Calculated properties

1. clean (111) surface of rhodium, surface Rh atom (bonded to 9 Rh, and to Mo of the adsorbate; level with the adsorbate-free surface's top heavy atom) beside the adsorbed product of the step MoOCl4 → MoOCl3* + Cl*, adsorbate coverage of 1.01 per nm²: RPBE ΔSCF on r2SCAN+rVV10 geometries (remark: its lab check passed, but had no case like this; the product may have lower forms) EB(Rh 3d5/2) (EF = 0, calibrated to one experimental line) 307.26 eV, rhodium 3d5/2 core-electron binding energy shift (ΔCEBE) from the same level in the substrate 0.04 eV
2. Ge(111), with one H on each top Ge atom, reaction Ge-H* + WF6 → Ge-WF5* + HF (ligand exchange on a hydrogen-ended surface), 1.25 nm² cell: HSE06-D3(BJ)//r2SCAN+rVV10 with a ωB97M-V cluster correction (remark: not checked against measurements; its electronic state is in doubt) activation barrier relative to the adsorbed state 1.83 eV, max(Ej − Ei) over all states i and later states j of the reaction path, including the desorbed state 1.83 eV